Formula; Space group; Theory; Remark; E_f [eV per atom]; experiment
TaNb2Au6Pb3; Cmmm, #65; PET-OMAD-S (machine-learned potential); -; -0.01; -
HfPtPdZn; I-4m2, #119; RPA@r2SCAN; -; -0.85; -
NbTa2Ru3; Cmmm, #65; DFT-HSE06; -; -0.38; -
LaCuSb; P63/mmc, #194; DFT-PBEsol; -; -0.80; -
rock-salt gallium monophosphide; Fm-3m, #225; RPA@r2SCAN; -; -0.04; GaP (cubic, F-43m): formation enthalpy = -102 kJ/mol, or -0.529 eV/atom
CoTiNi2N; P4/mmm, #123; DFT-r2SCAN; doubtful; -0.11; -
Y2IrSi; Amm2; rev-vdW-DF2; -; -0.87; -
RhCu7; Fm-3m, #225; r2SCAN+rVV10; -; 0.01; -
Na3Eu2BiS6; C2/m, #12; DFT-PBEsol; -; -1.35; -
InSb3Se4Te2; R3m; DFT (LDA); doubtful: it includes the strain energy of another functional's geometry; -0.22; -
In5Ga2As3Sb4; R3m, #160; r2SCAN+SOC; doubtful: it includes the strain energy of another functional's geometry; -0.26; -
Rb2TeO2F4; C2/m, #12; DFT-PBEsol; -; -2.08; -